{"compound": "a-HfO₂ (6.7 OH/nm²)", "system": "H2O adsorbed on a full inhibitor layer of trimethoxy(phenyl)silane (bound by SiPh(OMe)3 + H* → SiC8H11O2* + CH4O; 2.5 per nm²), 1.19 nm² supercell, gas pressure 10 Pa", "method": "transition-state theory on optB88-vdW//r2SCAN+rVV10", "remark": "r2SCAN+rVV10 missed its lab check on layers' densities and losses; one patch of a glass that a learned potential made", "log10(equilibrium coverage) of the molecularly adsorbed species at 250 °C, as a fraction of sites and with reactions neglected": -6.6}